First-principles data

## amorphous InGaZnO4 of low density (5.53 g/cm³), O atom (bonded to 2 Ga and 1 Zn at 1.82 to 2.03 Å) (the higher in coupling of 2 such), defect-free, quenched sample 8
HSE06 on r²SCAN geometries results
remark: such values missed their lab check; a learned potential made the glass
quadrupole coupling C_Q of ¹⁷O: 5.52 MHz

## first intermediate in the aqueous cleavage of the Hf-O bond of Hf(OH)3-OSi(OH)3 (a cluster model of a silicate of Hf) by HCl, 3 further explicit waters, etchant at 1 mol/L, its parts already together, a path on which the metal first binds the new group; at this point: with the bond whole and a new group other than water on the metal
B3LYP-D4/C-PCM results
Hf-O distance (bond to the leaving group): 2.018 Å
Hf-Cl distance (new bond): 2.540 Å
angle between the new bond and the bond to the leaving group: 167 degrees

## amorphous indium gallium zinc oxide with an atomic ratio of In:Ga:Zn = 5:1:3, In atom (neighbours O at 2.15, 2.25, 2.31, 2.38 and 2.43 Å; H at 1.85 Å; nearest metal Zn at 2.90 Å; 1.74 Å from the defect) at an O vacancy holding one H (charge -1; as H on metal; the missing O was bonded to 3 In and 1 Zn; nearest metals In at 1.7 Å, Zn at 2.1 Å, In at 2.5 Å, In at 2.6 Å and In at 3.4 Å)
LAK on r²SCAN geometries results
remark: such values missed their lab check, which had only other elements; a learned potential made the glass; it may ionize in a larger cell; metals trap two of the electrons, and in HSE06 such forms are almost never as stable as charge +1
quadrupole coupling C_Q of ¹¹⁵In: 264 MHz
field-gradient asymmetry η: 0.49

## Mo(110) with one threefold-site O atom per two top-layer Mo atoms (2×1 periodicity), C atom (bonded to 3 H and Al; one of 2 alike) of intact adsorbed AlMe2(OiPr), coverage 0.89 per nm²
PBEsol ΔSCF on r²SCAN+rVV10 geometries results
remark: not checked against measurements; at best metastable, as a reacted form is lower; the hole is probably overscreened in this small cell
core-level C 1s binding-energy shift (relative to C bonded to 3 H and Al in gaseous AlMe2(OiPr), after adding the adsorbate-free surface's work function): -1.05 eV

## the gas-phase oxidative addition Mo(CH2CHCH2)Cp(CO) + NH3 → MoH(CH2CHCH2)(NH2)Cp(CO)
transition-state theory with Eckart tunneling on r²SCAN-D4//ωB97X-D3(BJ) results
remark: the same calculation in ωB97M-V missed its lab check on rates; may be far slower at low pressure
log10 of the rate constant in cm³ molecule⁻¹ s⁻¹ (100 °C, high-pressure limit): -15.8
log10 of the rate constant in cm³ molecule⁻¹ s⁻¹ (200 °C, high-pressure limit): -15.4
log10 of the rate constant in cm³ molecule⁻¹ s⁻¹ (300 °C, high-pressure limit): -15.1
log10 of the rate constant in cm³ molecule⁻¹ s⁻¹ (400 °C, high-pressure limit): -14.9

## an adlayer of atomic O on Ni-terminated δ-Ni2Si(100) (axes b < a < c), 1.05 nm² cell
rev-vdW-DF2 results
remark: the surface itself rearranges; at best metastable in rev-vdW-DF2; may be far too high, as forms that rebuild the surface were set aside
work function (11.5 per nm²): 6.88 eV
mean Bader charge per adsorbate (11.5 per nm²): -1.38 e
work function (15.3 per nm²): 7.12 eV
mean Bader charge per adsorbate (15.3 per nm²): -1.33 e

## (111)-oriented silicon in which every top surface atom carries one F atom, etch step (*Si)SiF3 + H2O(g) → *SiH + SiF3(OH)(g) (H2O breaking the last Si-Si back bond; once the site has reacted with 2 F2), 1.15 nm² cell
rev-vdW-DF2//r²SCAN+rVV10 results
remark: r2SCAN+rVV10 missed its lab check on barriers; an adsorbed atom starts beneath the surface; may include the relief of strain in an etched pit; other bonds change too
reverse barrier (from the adsorbed products): 1.97 eV

## bixbyite In2O3 (Ia-3, No. 206), Ga substituting for In next to the In vacancy, charge 0, spin 1/2, on the In site with 6 O at a mean 2.19 Å and the In site with 6 O at a mean 2.19 Å, about C1 symmetry
r²SCAN on HSE06 geometries results
net spin on all the Ga atoms: 0.00 electrons
net spin on all the In atoms: -0.01 electrons
net spin on all the O atoms: 1.01 electrons

## HF2⁻ attack on SiH3-Cl in water leading to Si–Cl cleavage, 3 further explicit waters, etchant at 1 mol/L, associative path
LC-ωPBE-D3(BJ)/SMD//B3LYP-D4 results
remark: this method missed its lab check; no saddle was found, so a constrained structure stands in for it
Gibbs energy of the first transition state relative to the separated reactants (Si-F forms, 25 °C): 25.4 kJ/mol
Gibbs energy of the second transition state relative to the separated reactants (Si-Cl breaks, 25 °C): 2.7 kJ/mol

## MeCHO adsorbed on bare Ru(0001), coverage 0.99 per nm², intact
r²SCAN+rVV10 results
remark: this method missed its lab check; at best metastable, as a reacted form is lower in r2SCAN+rVV10
adsorption energy (negative if bound): -1.44 eV

## organosilicate glass (SiCOH) with two methyl groups to three Si (modelled as Si27C18O45H54), reaction Si-CH3 + HBr → Si-Br + CH4 of one molecule with one Si-CH3 bond, at one 1.83 Å bond picked for a low transition state, with the attacked Si bonded to 3 O and 1 C, and the leaving C to 3 H and 1 Si at angles of 110°, 110° and 113° to the bond
r²SCAN+rVV10 results
remark: this method missed its lab check on reaction energies; the glass is a bond-switching model
reaction energy (from the free gas and the empty glass, with the by-product removed to the gas, negative if favourable): -0.97 eV

## gaseous TiCpH3, name: (cyclopentadienyl)trihydridotitanium
B2GP-PLYP-D3(BJ)//ωB97X-D3(BJ) results
remark: not checked against measurements
vertical ionization energy: 9.82 eV
adiabatic ionization energy (the cation is rearranged): 6.78 eV
vertical electron affinity: 0.53 eV
adiabatic electron affinity: 0.99 eV
anion vertical detachment energy: 1.23 eV

## a regular Zn-O bond near the interface of amorphous SiO2 on amorphous InGaZnO4, 0.6 Å into the amorphous SiO2 from interface 1, total charge 0, reaction: Zn-O + H2O → Zn-OH + H-O
RPBE + transition-state theory with a kT/h prefactor results
remark: one path at one site in one model; the bonds that change differ from those named; not checked against measurements
log10 of the zero-point-corrected forward rate per second (at 125 °C): -18.4
log10 of the zero-point-corrected forward rate per second (at 400 °C): -5.4

## Al substitutionals on Ti sites at the (011) TB in C54 TiSi2, 0.88 solute atoms per nm², with a the shortest axis and c the longest
RPBE results
remark: not checked against measurements
segregation energy from the same sort of site in bulk TiSi2 (negative if bound) (most stable site): -0.49 eV

## diamond (C), Cl at a substitutional site, charge -2, spin 1/2, about Cs symmetry, nucleus: C with 4 C at 1.48 to 1.56 Å, 1.48 Å from the atom with the most spin, mean of 2 alike
DFT-HSE06 results
principal ¹³C hyperfine value (smallest in size): -21.1 MHz
principal ¹³C hyperfine value (middle in size): -23.1 MHz
principal ¹³C hyperfine value (largest in size): -24.0 MHz
core-polarization part of the isotropic ¹³C hyperfine coupling: 3.08 MHz

## a free-standing (100) film of 6 cation layers cut from monoclinic (P21/c) ZrO2, with 2 × (O replaced by NH) on each face per 28 Å² cell
HSE06 on r²SCAN+rVV10 geometries results
remark: this method missed its lab check; sensitive to the arrangement of H; the k-mesh can miss a band edge
ionisation energy (from the bulk band edge, mean of both faces): 6.82 eV

## clean Ge(100) surface with the p(2×2) buckled-dimer reconstruction, recoil ejection of Ge from the surface, kick along the outward normal to the Ge atom, which has 3 Ge-Ge bonds to the surface and is outermost, 1.28 nm² cell at 0 K
PBEsol on r²SCAN geometries results
remark: the same calculation in r2SCAN missed its lab check on differences between elements' cohesive energies
frozen-atom removal energy (to take neutral Ge far away with every atom frozen): 5.23 eV

## Ir3Ta (Pm-3m, No. 221), antiphase boundary with (001) as its boundary plane, with a shift of 1/2[110]
LDA on r²SCAN geometries results
remark: the same calculation in r2SCAN missed its lab check
fault energy: 659 mJ/m²

## a-HfO2 functionalized with OH at 6.7 groups/nm², F atom (in C5HF6O2; bonded to C; one of 6 alike) of reacted hexafluoroacetylacetone (enol) (split into C5HF6O2 (on Hf) and H (on O)), coverage 0.84 per nm²
HSE06 ΔSCF on r²SCAN+rVV10 geometries results
remark: its lab check passed, but had no case like this; one small patch, and a learned potential made the glass; other products may be lower
core-level F 1s binding energy (from the vacuum level of the adsorbate-free surface, calibrated to one measured line): 692.81 eV

## the gas-phase ion-pair formation e⁻ + GaHI2 → GaI2⁺ + H⁻ + e⁻
B2GP-PLYP-D3(BJ)//ωB97X-D3(BJ) results
remark: not checked against measurements
thermochemical threshold energy at 0 K: 9.75 eV

## the reaction Al(EtCp)(CH3)* → Al(EtCp)* + CH3* on Al/Ni-terminated NiAl(110)
rev-vdW-DF2 results
remark: this method missed its lab check
activation barrier from the adsorbed reactant: 0.30 eV

## pristine Cu(111), reaction HfCp(NMe2)3 → C11H22HfN3* + H* (by C-H scission; HfCp(NMe2)3 = (cyclopentadienyl)tris(dimethylamido)hafnium) at a full inhibitor layer of butylphosphonic acid (bound by BuPO3H2 → PC4H10O3* + ½ H2; 5.4 per nm²), less one molecule per cell,, 1.48 nm² cell, gas at 10 Pa
transition-state theory on rev-vdW-DF2//r²SCAN+rVV10 results
remark: not checked against measurements; a surface atom is drawn up, over an unknown barrier; from a constrained structure, not a true saddle; the inhibitors move aside, over an unknown barrier; the reference layer relaxed to a lower form; with estimated vibrations
log10 of the rate constant of the reaction from the adsorbed state in s⁻¹ (250 °C): -14.2

## β-SiC, Ti hopping between interstitial positions, path: the lowest for long-range travel, charge +4
DFT-r2SCAN results
remark: not checked against measurements
migration barrier: 3.48 eV
migration volume (positive if pressure raises the barrier): 0.6 Å³
slope of the migration barrier with tensile biaxial strain in the (001) plane: -11 meV/%
slope of the migration barrier with tensile strain under uniaxial stress along [110] (minimum over orientations): -86 meV/%
slope of the migration barrier with tensile strain under uniaxial stress along [110] (maximum over orientations): 75 meV/%

## the intermediate in the aqueous cleavage of the Sn-O bond of Sn(OH)3-OSn(OH)2CH3 (a cluster model of a tin-oxo resist) by HCl, 3 further explicit waters, etchant at 1 mol/L, its parts already together, a path on which the metal first binds the new group; at this point: with the bond whole and a new group other than water on the metal
ωB97M-V/SMD//B3LYP-D4 results
Sn-O Wiberg bond order (bond to the leaving group): 0.33
intrinsic atomic orbital charge on the central Sn: 1.82 e
intrinsic atomic orbital charge on the leaving O: -0.84 e
Sn-Cl Wiberg bond order (new bond): 0.63